{"compound": "In2Sc3YN6", "space_group": "Cm", "method": "GGA-PBE", "shortest distance from In to its first shell of neighbours [Å]": 2.297, "longest distance from In to its first shell of neighbours [Å]": 2.458}
{"compound": "In6Te3Se2S", "space_group": "Cm", "method": "PBE+D3(BJ)", "shortest distance from In to its first shell of neighbours [Å]": 2.587, "longest distance from In to its first shell of neighbours [Å]": 2.821}
{"compound": "In4NPAs2", "space_group": "Pm", "method": "GGA-PBE", "shortest distance from In to its first shell of neighbours [Å]": 2.209, "longest distance from In to its first shell of neighbours [Å]": 2.647}
{"compound": "In3GaAl2Sb6", "space_group": "Cm", "method": "GGA-PBEsol", "shortest distance from In to its first shell of neighbours [Å]": 2.780, "longest distance from In to its first shell of neighbours [Å]": 2.821}
{"compound": "AlGa3In2As6", "space_group": "Cm", "method": "GGA-PBEsol", "shortest distance from In to its first shell of neighbours [Å]": 2.577, "longest distance from In to its first shell of neighbours [Å]": 2.621}
{"compound": "ordered In1.5Ga1.5N2Sb", "space_group": "Cm", "method": "GGA-PBEsol", "shortest distance from In to its first shell of neighbours [Å]": 2.146, "longest distance from In to its first shell of neighbours [Å]": 2.219}
{"compound": "ordered Sc0.875In0.125N", "space_group": "C2/m", "method": "GGA-PBE", "shortest distance from In to its first shell of neighbours [Å]": 2.326, "longest distance from In to its first shell of neighbours [Å]": 2.338}
{"compound": "In3SbS2Se4", "space_group": "Cm", "method": "PBE+D3(BJ)", "shortest distance from In to its first shell of neighbours [Å]": 2.526, "longest distance from In to its first shell of neighbours [Å]": 2.920}